Computed values

We ran LAK on r²SCAN geometries on the P-4m2 phase of InAlP2 with beryllium substituted for 6.25% of its aluminum atoms (6.8×10²⁰ dopants per cm³) (ordered alloy, periodically repeated neutral dopants, lattice constants fixed at the undoped r2SCAN values, no SOC) (remark: not checked against measurements) and found that its ratio of doped to pristine band group velocity at the Fermi level, with supercell folding corrected for is 0.98, its spectral weight of the unfolded band at the Fermi surface is 96 %, its projection of the band onto Be atoms at the Fermi surface is 0.7 % and its contribution of the replaced host atom to the band at the Fermi surface before doping is 0.4 %.
When Cl_Se-doped wurtzite CdSe (P63mc, 6.25% of Se sites, 1.1×10²¹ cm⁻³) (neutral dopant repeated periodically, cell clamped at the dopant-free r2SCAN+rVV10 lattice, SO coupling ignored) is calculated with LAK on r²SCAN geometries (remark: not checked against measurements), the ratio of doped to pristine band group velocity at the Fermi level, with supercell folding corrected for is 0.98, the spectral weight of the unfolded band at the Fermi surface is 87 %, the projection of the band onto Cl atoms at the Fermi surface is 5.3 % and the contribution of the replaced host atom to the band at the Fermi surface before doping is 3.3 %.
We ran TASK on r²SCAN geometries on anatase TiO2 (I41/amd) with H/(H+O) = 0.781% (4.6×10²⁰ cm⁻³) (periodic neutral impurities, r2SCAN lattice of the undoped host, spin-orbit coupling neglected) (remark: not checked against measurements) and found that its ratio of doped to pristine band group velocity at the Fermi level, with supercell folding corrected for is 0.95, its spectral weight of the unfolded band at the Fermi surface is 98 %, its projection of the band onto H atoms at the Fermi surface is 0.0 % and its contribution of the replaced host atom to the band at the Fermi surface before doping is 0.0 %.
We ran HSE06 on r²SCAN geometries on α-phase Ga2O3 (space group R-3c) with 3.12% of the Ga atoms replaced by Sb (1.3×10²¹ cm⁻³) (periodic neutral impurities, r2SCAN lattice of the undoped host, spin-orbit coupling neglected) (remark: not checked against measurements) and found that its conduction electron group velocity as a fraction of the undoped band's at the filling level for one electron per dopant atom, corrected for folding by the dopant superlattice is 0.94, its conduction-band unfolding weight at the nominal Fermi energy for one electron per impurity is 87 %, its Sb contribution to the conduction band at the energy reached by filling it with one electron per dopant is 2.4 % and its pre-doping CB weight on the replaced atom at EF for 1 e⁻ per dopant is 1.6 %.
When Zn2SnO4 (P4122) with F on 3.12% of the O sites (1.5×10²¹ cm⁻³) (periodic array of neutral dopants, site beside 3 Zn and 1 Sn, at the undoped r2SCAN lattice, site symmetry 1, no spin-orbit coupling) is calculated with TASK on r²SCAN geometries (remark: not checked against measurements; another form is close in energy, and other methods may prefer it), the ratio of doped to pristine band group velocity at the Fermi level, with supercell folding corrected for is 0.99, the spectral weight of the unfolded band at the Fermi surface is 97 %, the projection of the band onto F atoms at the Fermi surface is 1.2 % and the contribution of the replaced host atom to the band at the Fermi surface before doping is 1.6 %.
When bulk ZnO (P63mc) in which germanium occupies 6.25% of the zinc positions (impurity density 2.6×10²¹ cm⁻³) (neutral dopant superlattice, lattice fixed at the undoped r2SCAN value, Cs site, without SOC) is calculated with HSE06 on r²SCAN geometries (remark: not checked against measurements), the conduction electron group velocity as a fraction of the undoped band's at the filling level for one electron per dopant atom, corrected for folding by the dopant superlattice is 0.86, the conduction-band unfolding weight at the nominal Fermi energy for one electron per impurity is 67 %, the Ge contribution to the conduction band at the energy reached by filling it with one electron per dopant is 5.9 % and the pre-doping CB weight on the replaced atom at EF for 1 e⁻ per dopant is 2.7 %.
We ran TASK on r²SCAN geometries on cubic ZnS (F-43m) with a 1.56% In fraction on the Zn sublattice (4.0×10²⁰ cm⁻³) (periodic neutral impurities, r2SCAN lattice of the undoped host, spin-orbit coupling neglected) (remark: not checked against measurements) and found that its conduction electron group velocity as a fraction of the undoped band's at the filling level for one electron per dopant atom, corrected for folding by the dopant superlattice is 0.97, its conduction-band unfolding weight at the nominal Fermi energy for one electron per impurity is 90 %, its In contribution to the conduction band at the energy reached by filling it with one electron per dopant is 1.3 % and its pre-doping CB weight on the replaced atom at EF for 1 e⁻ per dopant is 0.7 %.
When the P-4m2 phase of Si3Ge with carbon substituted for 1.04% of its silicon atoms (3.8×10²⁰ dopants per cm³) (ordered alloy, periodic neutral dopants, site beside 4 Si, r2SCAN lattice of the undoped material, site symmetry -42m, SOC not included) is calculated with TASK on r²SCAN geometries (remark: not checked against measurements; another form is close in energy, and other methods may prefer it), the conduction electron group velocity as a fraction of the undoped band's at the filling level for one electron per dopant atom, corrected for folding by the dopant superlattice is 1.02, the conduction-band unfolding weight at the nominal Fermi energy for one electron per impurity is 96 %, the C contribution to the conduction band at the energy reached by filling it with one electron per dopant is 0.1 % and the pre-doping CB weight on the replaced atom at EF for 1 e⁻ per dopant is 0.3 %.